Relaxed structures from a DFT study of these cases:
- O on N's site with added H near the interface of Al2SiO5 on GaN(0001)
- O on N's site near the interface of Al2SiO5 on GaN(0001)

They can include metastable forms and reference structures, such as a clean host or a free molecule. Learned potentials proposed many of the starting structures, and made any amorphous part.

A periodic cell (Al30Ga75H5N74O77Si15), relaxed in r2SCAN:
276
Lattice="11.4785 0 0 -0.4415 11.47 0 0.5053 -0.5656 23.5528" pbc="T T T"
N 3.591 0.925 0.024
N 7.241 8.607 0.032
N 0.998 10.135 0.034
N 0.469 1.663 0.055
N 2.698 3.965 0.075
N 8.077 5.552 0.07
N 10.283 7.845 0.056
N 9.384 10.871 0.072
Ga 8.463 0.723 0.502
Ga 5.391 1.496 0.487
Ga 7.574 3.734 0.547
Ga 3.64 7.531 0.527
Ga 10.69 3.003 0.647
Ga 4.51 4.516 0.572
Ga 1.416 5.293 0.62
Ga 9.879 6.001 0.601
Ga 6.7 6.828 0.617
Ga 0.586 8.329 0.647
Ga 5.852 9.832 0.554
Ga 2.822 10.553 0.58
Ga 2.244 2.195 0.677
Ga 8.937 9.081 0.716
Ga -0.329 11.378 0.711
N 8.478 0.683 2.484
N 5.41 1.446 2.466
N 7.605 3.739 2.512
N 4.513 4.495 2.543
N 3.619 7.556 2.522
N 5.853 9.879 2.52
N 2.763 10.62 2.548
N 2.291 2.196 2.601
N 10.695 2.975 2.593
N 1.427 5.291 2.571
N 9.829 6.032 2.559
N 6.728 6.81 2.574
N 0.562 8.329 2.58
N 8.947 9.1 2.633
N -0.342 11.375 2.628
Ga 6.721 0.182 3.168
Ga 3.654 0.94 3.161
Ga 0.532 1.694 3.249
Ga 8.915 2.464 3.174
Ga 5.84 3.23 3.155
Ga 2.753 4 3.187
Ga 11.146 4.763 3.213
Ga 8.05 5.524 3.177
Ga 4.952 6.284 3.161
Ga 1.886 7.057 3.22
Ga 10.27 7.809 3.218
Ga 7.158 8.592 3.206
Ga 4.088 9.333 3.154
Ga 1.004 10.11 3.218
Ga 9.358 10.893 3.23
N 6.728 0.172 5.134
N 3.649 0.963 5.117
N 8.931 2.455 5.132
N 5.844 3.233 5.113
N 2.746 3.994 5.146
N 8.05 5.521 5.135
N 4.954 6.286 5.117
N 4.076 9.345 5.125
N 0.546 1.681 5.198
N 11.148 4.751 5.159
N 1.87 7.057 5.162
N 10.256 7.821 5.158
N 7.152 8.595 5.161
N 1.002 10.113 5.173
N 9.383 10.883 5.179
Ga 2.777 10.649 5.686
Ga 8.495 0.679 5.798
Ga 5.411 1.46 5.764
Ga 2.314 2.218 5.798
Ga 10.695 2.967 5.791
Ga 7.607 3.734 5.763
Ga 4.516 4.508 5.764
Ga 1.434 5.273 5.798
Ga 9.819 6.029 5.774
Ga 6.711 6.796 5.766
Ga 3.645 7.556 5.78
Ga 0.544 8.324 5.803
Ga 8.923 9.092 5.799
Ga 5.821 9.86 5.805
Ga 11.596 -0.108 5.851
O 2.825 10.79 7.606
N 8.513 0.666 7.749
N 5.411 1.468 7.713
N 10.709 2.952 7.742
N 7.611 3.723 7.717
N 4.508 4.497 7.718
N 1.435 5.277 7.745
N 9.822 6.011 7.716
N 6.706 6.792 7.718
N 3.654 7.525 7.711
N 0.499 8.306 7.726
N 11.637 -0.149 7.824
N 2.305 2.214 7.77
N 8.908 9.089 7.754
N 5.761 9.859 7.763
Ga 6.72 0.177 8.35
Ga 8.049 5.524 8.309
Ga 3.674 1.012 8.395
Ga 0.535 1.668 8.407
Ga 8.943 2.46 8.377
Ga 5.838 3.251 8.361
Ga 2.75 4.019 8.393
Ga 11.157 4.747 8.358
Ga 4.949 6.265 8.392
Ga 1.878 7.084 8.395
Ga 10.243 7.799 8.358
Ga 7.128 8.583 8.37
Ga 9.377 10.85 8.439
Ga 3.998 9.27 8.499
Ga 1.025 10.018 8.552
H 2.339 9.136 9.029
N 8.073 5.543 10.236
N 6.718 0.226 10.269
N 3.634 0.886 10.349
N 8.949 2.49 10.338
N 5.813 3.255 10.308
N 11.168 4.75 10.311
N 1.897 7.04 10.341
N 10.314 7.806 10.303
N 7.159 8.564 10.311
N 0.498 1.688 10.369
N 2.743 3.99 10.363
N 4.94 6.25 10.355
N 9.306 10.858 10.417
N 4.134 9.299 10.459
N 0.938 10.189 10.607
Ga 5.401 1.451 10.935
Ga 2.285 2.187 10.885
Ga 7.597 3.79 10.854
Ga 9.831 6.034 10.855
Ga 6.718 6.775 10.888
Ga 5.883 9.887 10.936
Ga 8.439 0.716 10.972
Ga 10.699 3.006 10.982
Ga 4.501 4.5 11.046
Ga 1.435 5.289 10.969
Ga 0.586 8.312 10.981
Ga 8.924 9.013 11.014
Ga 11.467 -0.056 11.099
Ga 3.649 7.514 11.13
Ga 2.813 10.564 11.145
H 9.038 8.67 12.499
O 6.052 10.41 12.628
O 2.237 2.077 12.748
O 7.561 3.839 12.702
O 9.789 5.678 12.705
O 6.839 6.416 12.678
O 8.347 1.103 12.842
O 5.442 1.817 12.793
O 0.98 8.147 12.795
O 11.07 0.394 12.939
O 11.102 3.163 12.891
O 4.157 4.165 12.918
O 1.189 5.445 12.874
O 3.58 7.063 12.909
O 3.335 10.474 12.908
Al 7.099 2.269 13.408
Al 0.615 1.788 13.527
Al 11.137 4.838 13.495
Al 8.186 5.437 13.509
Al 3.863 2.249 13.611
Al 2.144 6.669 13.794
Al 9.496 0.207 13.908
O 8.152 10.106 14.04
Si 6.464 10.1 14.116
Si 0.564 8.823 14.211
Al 6.347 7.057 14.279
Si 4.274 4.779 14.448
O 1.34 10.216 14.44
Si 2.877 10.816 14.398
O 10.504 8.882 14.495
O 8.123 7.047 14.621
O 5.935 8.667 14.613
O 3.455 0.916 14.676
O 5.559 5.612 14.847
O 8.75 4.484 14.883
Al 8.842 8.639 14.864
O 7.088 2.417 15.077
O 4.088 3.266 15.14
O 2.946 5.522 15.108
O 1.17 7.553 15.117
O 6.485 -0.267 15.186
O 0.789 1.74 15.201
O 11.189 5.259 15.273
O 9.722 0.776 15.488
O 3.553 10.292 15.859
Si 9.757 4.768 16.036
Al 0.097 6.763 16.449
O 8.628 9.231 16.441
Al 1.055 0.831 16.583
Si 6.662 2.451 16.575
Al 5.61 -0.359 16.666
Al 3.616 2.408 16.747
O 5.296 1.534 16.848
O 10.105 3.383 16.867
O 0.752 10.582 16.877
Al 9.487 1.397 17.029
O 1.771 3.522 16.97
Al 2.78 5.056 16.969
O 9.689 6.125 16.963
O 6.605 3.905 17.221
O 2.678 0.988 17.319
O 1.459 6.184 17.435
O 11.154 8.152 17.425
Al 2.653 10.651 17.407
O 7.761 1.613 17.522
Al 0.239 3.254 17.71
O 3.889 6.625 17.693
O 6.707 6.799 17.736
O 4.003 3.895 17.752
Si 8.141 9.71 17.848
O 6.527 10.135 17.769
O 11.306 1.403 17.891
Si 0.386 9.433 17.982
O 9.356 -0.269 18.248
Al 8.428 6.746 18.235
O 2.022 9.069 18.203
O 4.207 10.821 18.23
Si 5.316 6.909 18.526
Al 2.409 7.336 18.452
Al 5.558 4.088 18.594
O 8.434 8.453 18.844
O 11.319 4.108 19.175
Al 5.438 10.072 19.226
O 11.239 10.209 19.217
Al 10.743 0.162 19.258
O 8.82 5.311 19.272
O 4.957 8.312 19.288
Al 7.539 1.728 19.38
O 9.166 2.541 19.421
O 5.38 5.591 19.55
O 6.202 2.822 19.636
Si 9.753 4.087 19.659
O 7.087 0.084 19.966
O 2.066 6.968 20.056
O 10.68 0.904 20.911
O 5.355 10.025 21.088
O 1.747 -0.372 21.297
O 7.672 1.978 21.336
O 1.419 2.563 21.296
O 10.11 3.807 21.288
O 2.329 4.723 21.296
O 9.39 7.301 21.29
O 6.359 7.495 21.337
O 8.047 9.861 21.339
O 4.613 2.611 21.41
O 0.236 8.644 21.446
O 2.934 9.048 21.357
Si 6.245 2.936 21.505
Al 0.458 4.227 21.55
O 6.705 4.478 21.494
Al 5.675 5.873 21.499
O 0.276 6.017 21.462
Si 2.425 6.35 21.492
O 4.056 6.677 21.501
Al 4.612 8.434 21.515
Si 6.76 10.805 21.478
Al 9.437 2.137 21.55
Al 7.935 8.141 21.681
Al 0.833 0.989 21.753
Al 3.051 3.203 21.781
Si 1.523 9.59 21.81
Si 10.875 7.312 21.851
H 4.047 0.36 22.555
H 8.54 4.998 22.602
H 9.89 10.23 22.606
N 7.184 -0.341 23.251
N 9.468 1.93 23.439
N 6.319 2.692 23.41
N 2.315 6.519 23.363
N 11.693 4.164 23.5
N 5.479 5.715 23.523
N 4.633 8.736 23.488

A periodic cell (Al30Ga75H5N74O77Si15), relaxed in r2SCAN:
276
Lattice="11.4785 0 0 -0.4415 11.47 0 0.5053 -0.5656 23.5528" pbc="T T T"
N 3.588 0.934 0.004
N 0.461 1.673 0.036
N 10.271 7.849 0.048
N 7.232 8.614 0.044
N 0.987 10.138 0.022
N 2.697 3.978 0.066
N 8.071 5.561 0.077
N 9.371 10.873 0.063
Ga 8.457 0.729 0.501
Ga 5.393 1.506 0.464
Ga 7.57 3.742 0.549
Ga 3.636 7.543 0.54
Ga 10.685 3.009 0.644
Ga 4.505 4.524 0.578
Ga 1.415 5.298 0.625
Ga 9.874 6.008 0.605
Ga 6.693 6.833 0.63
Ga 0.577 8.325 0.626
Ga 5.841 9.838 0.565
Ga 2.814 10.561 0.561
Ga 2.235 2.206 0.655
Ga 8.933 9.085 0.722
Ga -0.343 11.389 0.686
N 5.427 1.462 2.43
N 8.473 0.689 2.482
N 7.603 3.748 2.515
N 3.614 7.577 2.542
N 0.552 8.308 2.549
N 5.834 9.886 2.536
N 2.748 10.631 2.522
N 2.281 2.211 2.571
N 10.692 2.981 2.59
N 4.508 4.507 2.553
N 1.428 5.297 2.577
N 9.824 6.037 2.565
N 6.72 6.817 2.588
N 8.942 9.102 2.641
N -0.36 11.39 2.598
Ga 3.664 0.964 3.098
Ga 6.716 0.194 3.163
Ga 0.535 1.698 3.238
Ga 8.914 2.47 3.172
Ga 5.837 3.238 3.155
Ga 2.748 3.997 3.196
Ga 11.144 4.767 3.213
Ga 8.046 5.531 3.183
Ga 4.941 6.299 3.179
Ga 1.881 7.063 3.229
Ga 10.27 7.813 3.227
Ga 7.149 8.601 3.213
Ga 4.059 9.364 3.184
Ga 0.974 10.1 3.151
Ga 9.355 10.901 3.228
N 3.699 1.022 5.004
N 6.731 0.185 5.131
N 8.932 2.463 5.133
N 5.848 3.251 5.12
N 8.047 5.531 5.145
N 4.935 6.316 5.143
N 0.919 10.06 5.06
N 0.554 1.684 5.187
N 2.743 3.985 5.158
N 11.148 4.755 5.162
N 1.869 7.057 5.18
N 10.256 7.818 5.178
N 7.136 8.608 5.17
N 4.009 9.417 5.184
N 9.376 10.892 5.178
Ga 2.64 10.754 5.646
Ga 5.405 1.466 5.746
Ga 0.134 -0.111 5.831
Ga 8.494 0.686 5.793
Ga 2.339 2.175 5.811
Ga 10.704 2.965 5.782
Ga 7.608 3.74 5.764
Ga 4.508 4.518 5.766
Ga 1.439 5.265 5.798
Ga 9.819 6.03 5.777
Ga 6.705 6.806 5.772
Ga 3.627 7.601 5.809
Ga 0.551 8.333 5.805
Ga 8.922 9.103 5.793
Ga 5.799 9.884 5.801
H 2.279 0.117 6.741
N 8.496 0.677 7.749
N 5.358 1.422 7.712
N 10.708 2.963 7.738
N 7.602 3.717 7.723
N 4.511 4.498 7.725
N 9.842 6.031 7.725
N 6.712 6.79 7.728
N 11.574 -0.119 7.82
N 2.324 2.215 7.807
N 1.443 5.277 7.751
N 3.656 7.551 7.763
N 0.596 8.37 7.777
N 8.943 9.086 7.754
N 5.828 9.853 7.764
Ga 8.059 5.522 8.31
O 2.829 10.502 8.269
Ga 6.717 0.185 8.354
Ga 0.536 1.685 8.399
Ga 8.944 2.463 8.374
Ga 5.819 3.223 8.357
Ga 2.76 4.01 8.408
Ga 11.162 4.748 8.361
Ga 4.958 6.253 8.408
Ga 1.898 7.053 8.41
Ga 10.291 7.818 8.364
Ga 7.178 8.569 8.372
Ga 9.349 10.86 8.439
Ga 3.636 0.923 8.455
Ga 0.965 10.116 8.547
Ga 4.171 9.22 8.553
N 8.083 5.537 10.237
N 6.717 0.213 10.277
N 8.957 2.481 10.337
N 5.822 3.244 10.308
N 11.178 4.744 10.315
N 1.913 7.046 10.348
N 10.326 7.801 10.306
N 7.167 8.557 10.317
N 3.646 0.911 10.421
N 0.511 1.68 10.37
N 2.75 4 10.379
N 4.952 6.236 10.37
N 9.315 10.848 10.423
N 4.126 9.245 10.481
N 0.975 10.153 10.546
Ga 2.291 2.202 10.909
Ga 7.604 3.783 10.85
Ga 9.84 6.028 10.855
Ga 6.729 6.765 10.895
Ga 8.445 0.708 10.974
Ga 5.415 1.452 10.96
Ga 10.705 2.996 10.984
Ga 1.44 5.29 10.978
Ga 0.593 8.301 10.984
Ga 8.932 9.005 11.02
Ga 5.885 9.872 10.95
Ga 11.488 -0.07 11.08
Ga 4.513 4.486 11.058
Ga 2.839 10.567 11.129
Ga 3.661 7.483 11.167
H 9.045 8.642 12.499
O 6.032 10.409 12.637
O 7.573 3.834 12.7
O 9.795 5.677 12.705
O 6.841 6.408 12.684
O 8.361 1.095 12.842
O 5.463 1.817 12.813
O 2.233 2.099 12.769
O 0.981 8.153 12.792
O 11.093 0.373 12.926
O 11.096 3.153 12.894
O 4.169 4.154 12.929
O 1.185 5.442 12.879
O 3.584 7.034 12.938
O 3.317 10.419 12.903
Al 7.119 2.267 13.416
Al 0.617 1.782 13.532
Al 11.134 4.828 13.5
Al 8.192 5.432 13.508
Al 3.871 2.241 13.617
Al 2.146 6.646 13.818
Al 9.51 0.189 13.899
O 8.153 10.094 14.023
Si 6.466 10.093 14.119
Si 0.563 8.815 14.212
Al 6.35 7.046 14.289
Si 2.879 10.792 14.392
Si 4.278 4.767 14.46
O 10.502 8.875 14.491
O 1.337 10.206 14.453
O 8.127 7.036 14.625
O 5.942 8.658 14.613
O 3.465 0.891 14.653
O 8.763 4.476 14.876
O 5.561 5.602 14.859
Al 8.841 8.631 14.86
O 7.109 2.411 15.086
O 4.09 3.252 15.15
O 2.946 5.505 15.121
O 1.165 7.541 15.117
O 6.495 -0.274 15.191
O 0.788 1.737 15.205
O 11.196 5.247 15.277
O 9.729 0.762 15.479
O 3.557 10.279 15.857
Si 9.762 4.758 16.037
O 8.619 9.236 16.428
Al 0.093 6.754 16.454
Al 1.06 0.829 16.585
Si 6.668 2.448 16.579
Al 5.611 -0.363 16.666
O 5.301 1.531 16.849
Al 3.623 2.409 16.763
O 10.105 3.372 16.865
O 0.755 10.582 16.883
Al 9.488 1.382 17.022
O 1.773 3.514 16.985
Al 2.778 5.051 16.982
O 9.692 6.117 16.962
O 6.607 3.904 17.219
O 2.686 0.983 17.311
O 1.457 6.181 17.44
O 11.151 8.152 17.418
Al 2.654 10.644 17.403
O 7.767 1.61 17.526
Al 11.714 3.247 17.716
O 3.886 6.622 17.697
O 6.705 6.797 17.729
O 4.008 3.895 17.761
Si 8.14 9.708 17.84
O 6.526 10.134 17.767
O 11.308 1.396 17.892
Si 0.384 9.43 17.981
O 9.358 -0.272 18.238
Al 8.425 6.742 18.233
O 2.02 9.065 18.202
O 4.206 10.82 18.228
Si 5.317 6.91 18.524
Al 2.407 7.334 18.456
Al 5.566 4.094 18.596
O 8.437 8.451 18.831
O 11.313 4.11 19.173
Al 5.438 10.072 19.224
O 11.232 10.201 19.216
Al 10.74 0.157 19.257
O 8.815 5.31 19.27
O 4.959 8.313 19.282
Al 7.54 1.731 19.384
O 9.165 2.542 19.426
O 5.384 5.596 19.549
O 6.206 2.828 19.635
Si 9.75 4.088 19.661
O 7.09 0.085 19.965
O 2.059 6.975 20.06
O 10.675 0.905 20.906
O 5.351 10.029 21.084
O 1.74 -0.37 21.282
O 7.668 1.982 21.337
O 1.418 2.571 21.285
O 10.107 3.809 21.29
O 2.322 4.731 21.288
O 9.376 7.303 21.286
O 6.354 7.503 21.341
O 8.045 9.858 21.334
O 4.613 2.626 21.402
O 0.228 8.644 21.437
O 2.93 9.053 21.353
Al 9.433 2.14 21.55
Si 6.245 2.947 21.507
O 6.707 4.489 21.493
Al 5.675 5.88 21.505
O 0.257 6.018 21.455
Si 2.43 6.355 21.492
O 4.057 6.681 21.494
Al 4.609 8.439 21.518
Si 6.759 10.805 21.475
Al 0.454 4.234 21.551
Al 0.831 0.996 21.739
Al 7.928 8.144 21.694
Al 3.05 3.215 21.773
Si 10.862 7.314 21.843
Si 1.514 9.592 21.799
H 4.044 0.368 22.536
H 8.533 5.009 22.61
H 9.864 10.227 22.597
N 7.182 -0.339 23.244
N 9.462 1.936 23.438
N 6.315 2.707 23.404
N 2.316 6.522 23.356
N 11.691 4.172 23.502
N 5.473 5.725 23.53
N 4.629 8.74 23.484

A periodic cell (Al30Ga75H5N74O77Si15, charge +1, net moment 1 μB), relaxed in r2SCAN:
276
Lattice="11.4785 0 0 -0.4415 11.47 0 0.5053 -0.5656 23.5528" pbc="T T T"
N 3.591 0.925 0.031
N 7.242 8.608 0.039
N 0.999 10.136 0.04
N 0.471 1.665 0.06
N 2.699 3.965 0.081
N 8.078 5.554 0.074
N 10.286 7.847 0.061
N 9.385 10.873 0.076
Ga 8.462 0.726 0.493
Ga 5.39 1.496 0.488
Ga 7.574 3.735 0.543
Ga 3.641 7.533 0.525
Ga 10.689 3.006 0.641
Ga 4.511 4.516 0.572
Ga 1.419 5.295 0.62
Ga 9.88 6.004 0.599
Ga 6.7 6.828 0.615
Ga 0.588 8.331 0.648
Ga 5.854 9.835 0.553
Ga 2.822 10.554 0.581
Ga 2.246 2.195 0.68
Ga 8.94 9.082 0.715
Ga -0.328 11.381 0.71
N 8.477 0.687 2.481
N 5.404 1.446 2.477
N 7.603 3.741 2.514
N 4.514 4.497 2.549
N 3.621 7.559 2.532
N 5.853 9.88 2.528
N 2.295 2.194 2.611
N 10.694 2.979 2.592
N 1.43 5.293 2.577
N 9.83 6.037 2.564
N 6.729 6.81 2.578
N 0.565 8.332 2.587
N 8.951 9.101 2.636
N 2.763 10.619 2.559
N -0.342 11.378 2.634
Ga 6.722 0.187 3.16
Ga 3.652 0.934 3.172
Ga 0.531 1.701 3.241
Ga 8.915 2.468 3.166
Ga 5.839 3.232 3.152
Ga 2.754 4 3.183
Ga 11.146 4.766 3.206
Ga 8.051 5.525 3.172
Ga 4.953 6.285 3.157
Ga 1.888 7.058 3.219
Ga 10.274 7.812 3.218
Ga 7.162 8.591 3.196
Ga 4.089 9.335 3.153
Ga 1.003 10.113 3.215
Ga 9.354 10.897 3.218
N 6.728 0.181 5.131
N 8.929 2.462 5.129
N 5.839 3.231 5.119
N 2.748 3.989 5.15
N 8.052 5.524 5.137
N 4.954 6.287 5.124
N 4.079 9.348 5.144
N 3.64 0.942 5.152
N 0.543 1.692 5.195
N 11.148 4.757 5.157
N 1.873 7.059 5.171
N 10.269 7.827 5.171
N 7.16 8.594 5.157
N 0.996 10.12 5.187
N 9.375 10.889 5.172
Ga 2.767 10.629 5.7
Ga 11.579 -0.089 5.825
Ga 8.493 0.69 5.786
Ga 5.408 1.46 5.763
Ga 2.309 2.217 5.797
Ga 10.69 2.977 5.781
Ga 7.605 3.737 5.757
Ga 4.515 4.508 5.761
Ga 1.434 5.268 5.787
Ga 9.821 6.033 5.768
Ga 6.714 6.797 5.759
Ga 3.647 7.555 5.773
Ga 0.556 8.331 5.803
Ga 8.929 9.098 5.787
Ga 5.84 9.868 5.777
N 8.506 0.683 7.741
N 5.388 1.455 7.718
N 10.702 2.97 7.735
N 7.604 3.729 7.716
N 4.503 4.505 7.72
N 1.437 5.271 7.74
N 9.833 6.032 7.715
N 6.705 6.797 7.716
N 3.649 7.551 7.721
N 8.928 9.095 7.746
N 5.809 9.873 7.742
O 2.767 10.67 7.727
N 11.597 -0.11 7.801
N 2.305 2.197 7.775
N 0.56 8.348 7.756
Ga 6.728 0.198 8.345
Ga 8.054 5.531 8.306
Ga 3.663 0.997 8.42
Ga 0.521 1.695 8.401
Ga 8.94 2.474 8.374
Ga 5.831 3.254 8.36
Ga 2.753 4.011 8.395
Ga 11.153 4.755 8.359
Ga 4.954 6.266 8.399
Ga 1.887 7.049 8.392
Ga 10.262 7.813 8.359
Ga 7.158 8.575 8.36
Ga 4.113 9.269 8.444
Ga 9.353 10.864 8.429
Ga 0.949 10.093 8.512
H 2.372 8.998 9.284
N 8.072 5.548 10.232
N 6.715 0.23 10.264
N 8.948 2.492 10.335
N 5.811 3.261 10.306
N 11.166 4.753 10.309
N 1.893 7.039 10.335
N 10.307 7.812 10.296
N 7.145 8.567 10.3
N 3.635 0.897 10.365
N 0.498 1.694 10.361
N 2.742 3.997 10.363
N 4.936 6.256 10.359
N 4.085 9.303 10.4
N 9.305 10.857 10.407
N 0.964 10.182 10.524
Ga 5.407 1.464 10.942
Ga 2.28 2.201 10.892
Ga 7.597 3.796 10.855
Ga 9.828 6.036 10.858
Ga 6.717 6.775 10.895
Ga 5.878 9.895 10.912
Ga 8.441 0.721 10.971
Ga 10.694 3.01 10.988
Ga 1.428 5.283 10.98
Ga 0.571 8.307 10.97
Ga 8.913 9.016 11.011
Ga 11.465 -0.047 11.075
Ga 4.501 4.502 11.057
Ga 3.637 7.502 11.135
Ga 2.813 10.594 11.153
H 9.021 8.652 12.488
O 6.009 10.376 12.613
O 2.234 2.078 12.746
O 7.564 3.835 12.7
O 9.79 5.679 12.701
O 6.836 6.41 12.678
O 8.345 1.09 12.835
O 5.448 1.816 12.793
O 0.957 8.18 12.765
O 11.078 0.38 12.916
O 11.102 3.16 12.886
O 4.155 4.161 12.921
O 1.181 5.451 12.874
O 3.565 7.073 12.907
O 3.315 10.413 12.898
Al 7.106 2.266 13.414
Al 0.613 1.782 13.528
Al 11.129 4.834 13.506
Al 8.188 5.434 13.513
Al 3.863 2.237 13.614
Al 2.153 6.647 13.816
Al 9.495 0.187 13.9
O 8.134 10.093 14.014
Si 6.447 10.086 14.104
Si 0.548 8.822 14.196
Al 6.346 7.046 14.288
O 1.329 10.21 14.439
Si 2.872 10.787 14.393
Si 4.279 4.76 14.46
O 10.487 8.888 14.473
O 3.461 0.885 14.64
O 8.122 7.037 14.62
O 5.926 8.655 14.61
O 5.566 5.593 14.847
O 8.775 4.474 14.87
Al 8.831 8.635 14.861
O 7.1 2.415 15.081
O 4.085 3.247 15.142
O 2.953 5.513 15.112
O 1.155 7.544 15.091
O 6.471 -0.273 15.165
O 0.794 1.74 15.198
O 11.199 5.251 15.277
O 9.726 0.768 15.472
O 3.551 10.274 15.852
Si 9.766 4.759 16.04
Al 0.094 6.761 16.449
O 8.618 9.243 16.426
Al 1.065 0.838 16.585
Si 6.673 2.45 16.58
Al 5.614 -0.363 16.661
O 5.306 1.533 16.847
Al 3.629 2.415 16.771
O 10.109 3.378 16.872
O 0.758 10.59 16.878
Al 9.495 1.378 17.022
O 1.776 3.522 16.989
Al 2.782 5.059 16.987
O 9.691 6.121 16.959
O 6.616 3.906 17.221
O 2.692 0.988 17.307
O 1.461 6.193 17.431
O 11.15 8.163 17.402
Al 2.655 10.647 17.402
O 7.774 1.613 17.524
Al 0.239 3.253 17.725
O 3.889 6.624 17.697
O 6.706 6.798 17.73
O 4.017 3.903 17.756
Si 8.141 9.713 17.84
O 6.527 10.141 17.761
O 11.31 1.401 17.892
Si 0.385 9.435 17.976
O 9.364 -0.269 18.237
Al 8.426 6.746 18.233
O 2.02 9.069 18.199
O 4.209 10.819 18.222
Si 5.319 6.913 18.526
Al 2.411 7.341 18.455
Al 5.573 4.096 18.598
O 8.436 8.456 18.833
O 11.317 4.112 19.186
Al 5.44 10.076 19.223
O 11.239 10.202 19.216
Al 10.747 0.156 19.26
O 8.817 5.315 19.272
O 4.962 8.315 19.288
Al 7.54 1.727 19.383
O 9.164 2.545 19.443
O 6.203 2.822 19.637
O 5.388 5.597 19.553
Si 9.75 4.094 19.668
O 7.092 0.08 19.961
O 2.069 6.97 20.057
O 10.681 0.903 20.911
O 5.354 10.03 21.089
O 1.749 -0.37 21.301
O 7.665 1.968 21.343
O 1.418 2.566 21.3
O 10.108 3.817 21.297
O 2.331 4.725 21.301
O 9.391 7.301 21.295
O 6.359 7.497 21.344
O 8.048 9.862 21.344
O 4.613 2.606 21.415
O 2.935 9.048 21.364
Al 9.434 2.141 21.541
Si 6.242 2.932 21.507
Al 0.459 4.23 21.549
O 6.701 4.475 21.5
Al 5.675 5.874 21.499
O 0.283 6.022 21.468
Si 2.424 6.352 21.494
O 4.056 6.679 21.506
Al 4.614 8.437 21.516
O 0.236 8.649 21.452
Si 6.76 10.807 21.477
Al 7.936 8.142 21.685
Al 0.833 0.991 21.755
Al 3.052 3.203 21.784
Si 1.523 9.593 21.812
Si 10.876 7.315 21.853
H 4.047 0.36 22.562
H 8.544 5 22.606
H 9.894 10.23 22.609
N 7.183 -0.341 23.256
N 9.468 1.933 23.435
N 6.318 2.692 23.418
N 2.318 6.521 23.37
N 11.695 4.168 23.505
N 5.48 5.716 23.529
N 4.634 8.738 23.495
